{"compound": "Au6Zn8Ga", "space_group": "R-3", "method": "GAM", "remark": "doubtful: it includes the strain energy of another functional's geometry", "formation energy from the elements [eV/atom]": 0.03}
{"compound": "rubidium sodium mercury fluoride (Rb₂NaHgF₆)", "space_group": "#87", "method": "r²SCAN", "formation energy from the elements [eV/atom]": -2.33}
{"compound": "Cs₄Pd₂TeSe₃", "space_group": "#6", "method": "r²SCAN", "formation energy from the elements [eV/atom]": -1.02}
{"compound": "tin(II) monofluorophosphate (SnPO₃F)", "space_group": "#14", "method": "LDA", "remark": "doubtful: it includes the strain energy of another functional's geometry", "formation energy from the elements [eV/atom]": -2.36}
{"compound": "Sc₈Sn₂SeS₅", "space_group": "#71", "method": "HSE06", "formation energy from the elements [eV/atom]": -1.59}
{"compound": "BaSrPbV2O8", "space_group": "R3m", "method": "GAM", "formation energy from the elements [eV/atom]": -2.25}
{"compound": "FeCoPt4Ni3", "space_group": "Cm", "method": "PET-OMat-S (machine-learned potential)", "formation energy from the elements [eV/atom]": -0.14}
{"compound": "AgInTeSe", "space_group": "#4", "method": "r²SCAN", "formation energy from the elements [eV/atom]": -0.41}
{"compound": "titanium indium aluminum nitride (TiIn₃Al₄N₈)", "space_group": "#156", "method": "mBEEF", "remark": "doubtful: it includes the strain energy of another functional's geometry", "formation energy from the elements [eV/atom]": -0.86}
{"compound": "Zn2WO4", "space_group": "C2/c", "method": "WC", "remark": "doubtful: it includes the strain energy of another functional's geometry", "formation energy from the elements [eV/atom]": -1.65}
{"compound": "ruthenium iridium silicide (RuIr₃Si₂)", "space_group": "#26", "method": "PET-MAD-S 1.6 (machine-learned potential)", "formation energy from the elements [eV/atom]": -0.50}
{"compound": "TaPO5", "space_group": "P4/nmm", "method": "r²SCAN", "formation energy from the elements [eV/atom]": -2.84}
{"compound": "V5Al", "space_group": "Cmmm", "method": "LDA", "remark": "doubtful: it includes the strain energy of another functional's geometry", "formation energy from the elements [eV/atom]": -0.09}
{"compound": "Sr4Cu4Sb3As", "space_group": "I4mm", "method": "PBEsol", "formation energy from the elements [eV/atom]": -0.66}
{"compound": "lanthanum yttrium tin nitride (LaY₅Sn₃N₂)", "space_group": "#44", "method": "SevenNet-0 (machine-learned potential)", "formation energy from the elements [eV/atom]": -1.08}
{"compound": "Ag4Cd2SiGeS8", "space_group": "Pm", "method": "r²SCAN", "formation energy from the elements [eV/atom]": -0.51}
{"compound": "BaMg3", "space_group": "P63/mmc", "method": "r²SCAN", "formation energy from the elements [eV/atom]": 0.03}
{"compound": "monoclinic Ga2S3", "space_group": "Cc", "method": "r²SCAN", "formation energy from the elements [eV/atom]": -0.82, "experiment": "formation enthalpy -122.8 kcal/mol, or -1.065 eV/atom (298 K)"}
{"compound": "Sc₅CuSe₂S₆", "space_group": "#160", "method": "PBEsol", "formation energy from the elements [eV/atom]": -1.69}
{"compound": "molybdenum cobalt nickel germanide (Mo₂CoNiGe₂)", "space_group": "#26", "method": "PBEsol", "formation energy from the elements [eV/atom]": -0.23}
{"compound": "strontium calcium aluminum oxide (Sr₃CaAl₄O₁₀)", "space_group": "#1", "method": "r²SCAN", "formation energy from the elements [eV/atom]": -3.28}
{"compound": "Ba₄SrPbCa₂Se₆S₂", "space_group": "#1", "method": "HSE06", "formation energy from the elements [eV/atom]": -2.03}
{"compound": "Sc2In2S", "space_group": "R-3m", "method": "r²SCAN+SOC", "formation energy from the elements [eV/atom]": -1.05}
{"compound": "Li2PbO3", "space_group": "C2/c", "method": "r²SCAN", "formation energy from the elements [eV/atom]": -1.59}